Calculated properties

Q: What does HSE06 hybrid DFT give for a film, in (110) orientation, of TaPt (t_film ≈ 9 Å, surface ∥ parent {11-22}_hex)?
A: The density of states N(E) averaged over approximately E_F ± 0.2 eV is 0.517 states/eV per atom.

Task: estimate the r2SCAN meta-GGA result for Hf₂ZrTaSi₂ (110) (No. 42) (d_slab = 6.7 Å).
Answer: density of states N(E) averaged over approximately E_F ± 0.2 eV 0.810 states/eV per atom

Task: estimate the MS-B86bl result for a two-dimensional crystal of MnCo₂Se₆ (No. 12) (1 layer thick).
Answer: density of states N(E) averaged over approximately E_F ± 0.2 eV 0.383 states/eV per atom, spin polarisation near the Fermi level 13.01 % and largest local magnetic moment (spin contribution) 3.040 μB

Task: estimate the HSE06 hybrid DFT result for TaRh₂Al (110) (No. 123) (d_slab = 4.1 Å).
Answer: density of states N(E) averaged over approximately E_F ± 0.2 eV 0.527 states/eV per atom

Task: estimate the vdW-DF-cx result for Ti₂Ru (010) (No. 63) (d_slab = 6.6 Å).
Answer: density of states N(E) averaged over approximately E_F ± 0.2 eV 1.475 states/eV per atom

Task: estimate the r2SCAN meta-GGA result for CoCuAl (P21/m).
Answer: density of states N(E) averaged over approximately E_F ± 0.2 eV 0.453 states/eV per atom, spin polarisation near the Fermi level -45.49 % and largest local magnetic moment (spin contribution) 1.776 μB

Task: estimate the DFT (PBEsol) result for La₃B₂N₄ (No. 71).
Answer: density of states N(E) averaged over approximately E_F ± 0.2 eV 0.150 states/eV per atom

Task: estimate the r2SCAN meta-GGA result for the (11-20) surface of kotulskite (PdTe) (P63/mmc) (8.3 Å film).
Answer: density of states N(E) averaged over approximately E_F ± 0.2 eV 0.502 states/eV per atom